Q: What does rVV10 give for a nanosheet of Zr2S3Se (Pmn21, no. 31) (4 ML) (remark: doubtful)?
A: The electron affinity χ is 5.6 eV.

Task: estimate the PET-MAD-S 1.6 (machine-learned potential) result for Cl(N) (4-fold site) in SrHf2N3 (C2/m, no. 12) (site fraction 1/15).
Answer: substitutional energy 3.3 eV

Task: estimate the HSE06 result for neutral Sc(Al) in YScAlInN4 (P2/m, no. 10) (32 atoms per supercell, pure elements as reference) (remark: doubtful: it includes the strain energy of another functional's geometry).
Answer: E_form -2.0 eV

Task: estimate the rVV10 result for the (100) surface plane of Ta4W (I4/m, no. 87) (3.6 Å slab) (remark: doubtful: it includes the strain energy of another functional's geometry).
Answer: surface energy 3.0 J m⁻²

Task: estimate the r2SCAN+rVV10 result for the (001) surface of Rb2TlBr3 (Immm) (21.5 Å film).
Answer: ionization energy 5.1 eV

Q: What does GW (G0W0 from PBEsol) give for YGa3Cu4O8 (C2/m, no. 12)?
A: The calculated bandgap energy is 2.0 eV.

Task: estimate the PBEsol result for neutral Sb(Ga) (next to 2 P and 2 Sb) in In3Ga3P2Sb4 (Cm, no. 8) (36 atoms per supercell, pure elements as reference).
Answer: E_form 0.9 eV

Q: What does HISS give for the (110) surface plane of LaZn4 (Cmcm, no. 63) (15.9 Å slab) (remark: doubtful: it includes the strain energy of another functional's geometry)?
A: The surface energy is 1.0 J m⁻².

Task: estimate the MS-PBEl result for La4CSe3 (P2/c, no. 13) (remark: doubtful: it includes the strain energy of another functional's geometry).
Answer: ΔE_f -1.6 eV per atom

Task: estimate the SOGGA result for the (110) surface plane of Ru3RhAl4 (P4/mmm, no. 123) (8.4 Å slab).
Answer: D(E) averaged from about 0.2 eV below to about 0.2 eV above E_F 0.800 states/eV per atom

Task: estimate the rev-vdW-DF2 result for Hf2ZrSSe3Te2 (Cm, no. 8).
Answer: cell volume per atom 26 Å^3/atom

Task: estimate the HLE16 result for W(Nb) in NbGaF6 (P312, no. 149) (site fraction 1/6).
Answer: M_tot per cell 0.993 μ_B and largest single-site spin moment (m_max) 1.008 μ_B